Relaxed structures from a DFT study of Ti on C's site in SiC (P63mc); 4H polytype, hexagonal (h) C site, Ti relaxed off the site, like an interstitial beside a vacancy

They can include metastable forms, forms that only their symmetry keeps from distorting, and reference structures, such as a clean host or a free molecule. Many lattices were held, and may come from another functional.

A supercell with the defect (35 C, 36 Si and 1 Ti atoms, charge +1, net moment 1 μB), relaxed in r2SCAN:
72
Lattice="9.228 0 0 4.614 7.9917 0 0 0 10.0714" pbc="T T T"
Si 6.159 5.329 0.02
Si 9.23 5.335 0
Si 7.699 7.987 0
C 1.701 2.757 1.753
C 0.031 0.016 1.897
C 3.094 0.002 1.889
C 6.18 0.015 1.903
C 4.609 2.691 1.852
C 7.721 2.681 1.897
C 3.098 5.308 1.851
C 6.168 5.335 1.906
C 9.24 5.34 1.888
Si 9.458 1.907 2.22
Si 3.112 1.774 2.503
Si 6.094 1.826 2.46
Si 4.63 4.448 2.519
Si 7.706 4.46 2.546
Si 10.783 4.47 2.502
Si 12.319 7.026 2.46
Si 6.178 7.105 2.546
Si 9.242 7.11 2.532
Ti 8.084 1.113 3.731
C 3.021 1.759 4.386
C 6.108 1.787 4.404
C 4.599 4.43 4.407
C 10.726 4.4 4.384
C 7.669 4.492 4.435
C 6.188 7.056 4.435
C 9.232 7.105 4.418
C 12.291 7.059 4.405
Si 10.58 2.555 4.919
Si 4.567 2.66 5.032
Si 9.224 5.332 5.04
Si 12.278 5.286 5.032
Si 7.693 7.984 5.04
Si 6.135 5.315 5.059
Si 10.737 7.974 5.082
Si 7.615 2.809 5.199
Si 4.704 7.853 5.198
C 10.698 2.623 6.864
C 4.595 2.651 6.911
C 6.136 5.316 6.941
C 9.222 5.327 6.925
C 12.285 5.315 6.911
C 7.687 7.985 6.925
C 10.767 7.991 6.942
C 7.649 2.688 7.024
C 4.616 7.941 7.023
Si 3.041 3.53 7.482
Si 1.538 0.874 7.563
Si 4.604 0.883 7.558
Si 7.688 0.885 7.567
Si 6.111 3.56 7.593
Si 9.217 3.557 7.563
Si 4.602 6.173 7.592
Si 7.681 6.209 7.559
Si 10.758 6.207 7.557
C 1.552 0.891 9.448
C 3.095 3.561 9.363
C 9.24 3.56 9.448
C 4.621 0.888 9.451
C 7.697 0.89 9.46
C 6.146 3.559 9.473
C 4.619 6.203 9.472
C 7.69 6.214 9.451
C 10.771 6.219 9.451
Si 1.587 2.69 9.975
Si 4.607 2.671 10.038
Si 3.08 5.315 10.037
Si 6.163 0.004 10.067
Si 7.695 2.669 10.059
Si 4.622 7.99 10.059

A supercell with the defect (127 C, 128 Si and 1 Ti atoms, charge +1, net moment 1 μB), relaxed in r2SCAN:
256
Lattice="12.304 0 0 6.152 10.6556 0 0 0 20.1428" pbc="T T T"
C 1.707 2.761 1.745
C 0.031 0.014 1.892
C 3.092 0.003 1.879
C 6.171 0.008 1.887
C 9.258 0.017 1.904
C 4.646 2.674 1.871
C 7.674 2.694 1.861
C 10.794 2.683 1.892
C 3.1 5.35 1.871
C 6.161 5.333 1.879
C 9.237 5.335 1.889
C 12.315 5.34 1.879
C 4.632 7.962 1.861
C 7.701 7.996 1.889
C 10.776 7.997 1.889
C 13.858 8.004 1.887
Si 12.539 1.911 2.217
Si 3.128 1.778 2.492
Si 6.157 1.782 2.517
Si 9.167 1.83 2.466
Si 4.625 4.446 2.512
Si 7.694 4.462 2.519
Si 10.779 4.468 2.537
Si 13.869 4.484 2.493
Si 6.173 7.096 2.519
Si 9.238 7.11 2.525
Si 12.316 7.117 2.519
Si 15.388 7.105 2.517
Si 16.934 9.687 2.467
Si 7.721 9.764 2.537
Si 10.783 9.772 2.519
Si 13.853 9.774 2.53
Ti 11.177 1.126 3.742
C 3.022 1.757 4.38
C 6.136 1.78 4.41
C 9.199 1.791 4.411
C 4.597 4.431 4.404
C 7.68 4.446 4.413
C 13.799 4.403 4.38
C 10.734 4.519 4.43
C 6.152 7.093 4.413
C 9.23 7.106 4.417
C 12.31 7.115 4.412
C 15.376 7.089 4.41
C 7.742 9.702 4.43
C 16.917 9.735 4.412
C 10.779 9.768 4.412
C 13.844 9.769 4.419
Si 13.662 2.56 4.926
Si 6.15 0.003 5.043
Si 4.569 2.657 5.03
Si 6.132 5.317 5.041
Si 12.3 5.345 5.038
Si 15.351 5.293 5.03
Si 10.767 7.992 5.042
Si 13.844 7.988 5.043
Si 9.24 10.643 5.038
Si 7.666 2.679 5.052
Si 9.201 5.356 5.054
Si 4.615 7.964 5.052
Si 7.701 7.955 5.054
Si 15.352 10.639 5.089
Si 10.696 2.833 5.204
Si 6.263 10.512 5.203
C 13.772 2.624 6.874
C 4.583 2.65 6.914
C 7.668 2.664 6.936
C 6.133 5.317 6.926
C 9.207 5.329 6.939
C 12.292 5.325 6.926
C 15.353 5.308 6.913
C 4.603 7.973 6.935
C 7.68 7.974 6.939
C 10.759 7.988 6.927
C 13.837 7.989 6.927
C 9.22 10.647 6.925
C 12.299 10.653 6.927
C 15.377 10.654 6.947
C 10.721 2.694 7.029
C 6.155 10.601 7.028
Si 3.028 3.524 7.522
Si 1.534 0.875 7.581
Si 4.602 0.878 7.558
Si 7.675 0.888 7.571
Si 10.759 0.884 7.578
Si 6.12 3.542 7.559
Si 9.182 3.568 7.608
Si 12.291 3.554 7.581
Si 4.59 6.192 7.558
Si 7.671 6.205 7.573
Si 10.753 6.213 7.564
Si 13.827 6.21 7.558
Si 6.143 8.831 7.608
Si 9.219 8.87 7.564
Si 12.296 8.875 7.56
Si 15.372 8.866 7.571
C 4.604 0.879 9.448
C 3.05 3.536 9.428
C 6.131 3.543 9.449
C 4.596 6.202 9.449
C 13.829 6.211 9.448
C 1.532 0.881 9.464
C 7.681 0.884 9.457
C 10.757 0.882 9.464
C 12.295 3.549 9.464
C 9.201 3.554 9.483
C 7.675 6.206 9.46
C 10.753 6.209 9.455
C 6.14 8.854 9.483
C 9.216 8.871 9.454
C 12.295 8.874 9.45
C 15.372 8.873 9.457
Si 4.595 2.656 10.067
Si 7.67 2.66 10.088
Si 10.753 2.662 10.084
Si 13.831 2.657 10.083
Si 6.137 5.319 10.077
Si 9.215 5.328 10.09
Si 12.295 5.326 10.08
Si 15.364 5.314 10.066
Si 7.684 7.98 10.09
Si 10.758 7.987 10.077
Si 13.833 7.987 10.076
Si 16.905 7.976 10.088
Si 9.222 10.648 10.08
Si 18.448 10.645 10.084
Si 12.295 10.65 10.076
Si 15.372 10.651 10.082
C 4.606 2.661 11.955
C 7.682 2.661 11.968
C 10.761 2.663 11.967
C 13.837 2.661 11.965
C 6.146 5.325 11.961
C 9.224 5.33 11.971
C 12.299 5.328 11.964
C 15.373 5.322 11.954
C 7.689 7.987 11.971
C 10.763 7.99 11.963
C 13.838 7.99 11.961
C 16.912 7.986 11.968
C 6.149 10.652 11.967
C 9.226 10.652 11.964
C 12.3 10.653 11.961
C 15.376 10.653 11.965
Si 3.073 1.774 12.59
Si 6.147 1.774 12.589
Si 9.224 1.775 12.593
Si 12.301 1.774 12.592
Si 4.61 4.438 12.586
Si 7.687 4.44 12.594
Si 10.764 4.441 12.594
Si 13.839 4.439 12.59
Si 6.15 7.101 12.594
Si 9.229 7.104 12.599
Si 12.302 7.104 12.592
Si 15.375 7.101 12.589
Si 7.689 9.766 12.594
Si 10.766 9.766 12.592
Si 13.84 9.767 12.592
Si 16.915 9.765 12.593
C 3.081 1.778 14.481
C 6.158 1.777 14.48
C 9.233 1.779 14.485
C 12.309 1.779 14.484
C 4.618 4.443 14.478
C 7.695 4.443 14.485
C 10.771 4.444 14.486
C 13.846 4.444 14.481
C 6.157 7.107 14.485
C 9.234 7.108 14.489
C 12.309 7.109 14.484
C 15.384 7.109 14.48
C 7.695 9.771 14.486
C 10.772 9.77 14.484
C 13.847 9.771 14.485
C 16.923 9.771 14.485
Si 0.005 0.003 15.102
Si 3.083 0.002 15.102
Si 6.157 0.003 15.104
Si 9.233 0.003 15.104
Si 1.544 2.667 15.098
Si 4.621 2.665 15.094
Si 7.695 2.666 15.102
Si 10.77 2.667 15.102
Si 3.08 5.334 15.094
Si 6.156 5.331 15.101
Si 9.233 5.331 15.105
Si 12.309 5.333 15.102
Si 4.618 7.995 15.102
Si 7.695 7.994 15.106
Si 10.772 7.995 15.107
Si 13.847 7.996 15.104
C 0.009 0.006 16.991
C 3.088 0.003 16.99
C 6.163 0.005 16.994
C 9.238 0.006 16.995
C 1.552 2.672 16.987
C 4.631 2.666 16.977
C 7.701 2.668 16.992
C 10.775 2.669 16.991
C 3.086 5.341 16.977
C 6.162 5.334 16.987
C 9.237 5.333 16.994
C 12.313 5.337 16.99
C 4.623 7.999 16.992
C 7.699 7.996 16.994
C 10.776 7.997 16.995
C 13.851 7.999 16.994
Si 1.551 0.89 17.606
Si 4.625 0.893 17.615
Si 7.7 0.892 17.619
Si 10.776 0.894 17.615
Si 3.102 3.567 17.585
Si 6.162 3.558 17.609
Si 9.238 3.559 17.616
Si 12.313 3.562 17.606
Si 4.624 6.221 17.609
Si 7.698 6.22 17.62
Si 10.774 6.222 17.62
Si 13.852 6.222 17.615
Si 6.163 8.885 17.616
Si 9.237 8.883 17.62
Si 12.312 8.884 17.623
Si 15.388 8.886 17.619
C 1.556 0.897 19.502
C 4.627 0.893 19.513
C 7.704 0.894 19.521
C 10.78 0.896 19.518
C 3.126 3.58 19.461
C 6.166 3.561 19.502
C 9.241 3.56 19.515
C 12.321 3.562 19.502
C 4.63 6.222 19.502
C 7.701 6.221 19.517
C 10.775 6.222 19.516
C 13.854 6.224 19.513
C 6.166 8.886 19.515
C 9.238 8.883 19.516
C 12.314 8.885 19.52
C 15.392 8.888 19.521
Si 1.602 2.701 20.034
Si 0.017 0.008 20.121
Si 3.092 0.002 20.131
Si 6.164 0.005 20.139
Si 9.245 0.009 20.133
Si 4.637 2.673 20.12
Si 7.696 2.678 20.115
Si 10.781 2.674 20.121
Si 3.095 5.342 20.121
Si 6.164 5.335 20.131
Si 9.24 5.337 20.14
Si 12.314 5.34 20.131
Si 4.629 7.99 20.115
Si 7.704 7.996 20.14
Si 10.776 7.997 20.14
Si 13.853 8 20.139

A supercell with the defect (35 C, 36 Si and 1 Ti atoms, charge +1, net moment 1 μB), relaxed in HSE06 with r2SCAN's correction to the forces for the k-mesh:
72
Lattice="9.2062 0 0 4.6031 7.9728 0 0 0 10.0483" pbc="T T T"
Si 6.145 5.319 0.022
Si 9.209 5.325 0
Si 7.682 7.97 0.001
C 1.707 2.757 1.746
C 4.603 2.689 1.848
C 3.096 5.298 1.848
C 0.035 0.023 1.9
C 3.092 0.006 1.885
C 6.173 0.02 1.904
C 7.711 2.675 1.9
C 6.158 5.327 1.903
C 9.223 5.332 1.885
Si 9.45 1.913 2.223
Si 3.113 1.775 2.498
Si 6.087 1.83 2.457
Si 4.627 4.444 2.515
Si 7.695 4.455 2.543
Si 10.765 4.467 2.498
Si 12.3 7.014 2.457
Si 6.171 7.095 2.543
Si 9.229 7.1 2.528
Ti 8.078 1.122 3.719
C 3.02 1.764 4.376
C 6.109 1.793 4.396
C 4.597 4.429 4.398
C 10.708 4.396 4.375
C 7.661 4.493 4.426
C 6.185 7.048 4.426
C 9.221 7.099 4.409
C 12.276 7.055 4.396
Si 10.55 2.549 4.9
Si 4.562 2.66 5.021
Si 6.126 5.309 5.049
Si 9.209 5.327 5.029
Si 12.254 5.281 5.02
Si 7.682 7.972 5.029
Si 10.72 7.963 5.07
Si 7.606 2.811 5.186
Si 4.702 7.841 5.185
C 10.673 2.619 6.842
C 6.143 0.003 6.927
C 4.588 2.647 6.895
C 6.125 5.307 6.927
C 9.205 5.318 6.91
C 12.259 5.307 6.895
C 7.673 7.969 6.91
C 7.634 2.685 7.009
C 4.608 7.925 7.008
Si 1.535 0.872 7.546
Si 4.595 0.882 7.542
Si 3.032 3.521 7.46
Si 9.196 3.55 7.546
Si 7.664 6.195 7.543
Si 10.734 6.195 7.542
Si 7.672 0.885 7.552
Si 6.096 3.552 7.578
Si 4.591 6.159 7.577
C 3.086 3.552 9.337
C 1.546 0.888 9.428
C 4.608 0.884 9.431
C 7.678 0.888 9.441
C 9.215 3.55 9.428
C 7.67 6.198 9.43
C 10.743 6.204 9.431
C 6.13 3.55 9.454
C 4.606 6.189 9.453
Si 1.585 2.687 9.95
Si 0.009 0.001 10.04
Si 6.15 0.007 10.047
Si 4.596 2.667 10.014
Si 7.678 2.665 10.04
Si 3.074 5.304 10.014

A supercell with the defect (35 C, 36 Si and 1 Ti atoms, charge +1, net moment 1 μB), relaxed in PBEsol with r2SCAN's correction to the forces for the k-mesh:
72
Lattice="9.2371 0 0 4.6185 7.9995 0 0 0 10.0796" pbc="T T T"
Si 6.166 5.336 0.022
Si 9.24 5.343 0.001
Si 7.707 7.996 0.001
C 1.716 2.768 1.756
C 0.033 0.025 1.91
C 3.104 0.007 1.892
C 6.195 0.021 1.912
C 4.615 2.701 1.851
C 7.737 2.681 1.91
C 3.107 5.312 1.851
C 6.18 5.345 1.91
C 9.255 5.35 1.891
Si 9.478 1.917 2.223
Si 3.124 1.781 2.51
Si 6.103 1.838 2.462
Si 4.644 4.459 2.523
Si 10.801 4.482 2.509
Si 12.34 7.033 2.461
Si 9.26 7.124 2.538
Si 7.723 4.47 2.552
Si 6.193 7.12 2.552
Ti 8.076 1.109 3.713
C 3.03 1.773 4.393
C 6.129 1.801 4.407
C 4.615 4.445 4.412
C 10.746 4.411 4.392
C 7.69 4.507 4.44
C 6.207 7.075 4.44
C 9.253 7.123 4.424
C 12.317 7.08 4.407
Si 10.582 2.557 4.917
Si 3.09 0.001 5.047
Si 4.579 2.67 5.037
Si 3.06 5.301 5.037
Si 9.243 5.346 5.047
Si 6.147 5.328 5.066
Si 10.759 7.992 5.089
Si 7.635 2.814 5.197
Si 4.714 7.876 5.196
C 10.709 2.628 6.864
C 4.604 2.656 6.918
C 6.147 5.326 6.948
C 9.236 5.337 6.933
C 12.301 5.325 6.917
C 7.7 7.996 6.933
C 6.165 0.004 6.951
C 7.661 2.693 7.029
C 4.624 7.954 7.029
Si 3.042 3.533 7.482
Si 1.542 0.876 7.57
Si 4.611 0.885 7.566
Si 7.699 0.888 7.573
Si 6.118 3.565 7.6
Si 9.228 3.562 7.57
Si 4.608 6.18 7.599
Si 7.691 6.217 7.567
Si 10.771 6.216 7.566
C 3.095 3.563 9.365
C 1.551 0.889 9.459
C 4.624 0.887 9.462
C 7.704 0.89 9.47
C 6.151 3.561 9.484
C 9.246 3.562 9.459
C 4.622 6.209 9.483
C 7.696 6.219 9.46
C 10.779 6.225 9.462
Si 1.589 2.694 9.983
Si 4.61 2.676 10.043
Si 3.084 5.32 10.043
Si 0.008 0.002 10.073
Si 6.171 0.007 10.079
Si 7.705 2.672 10.073
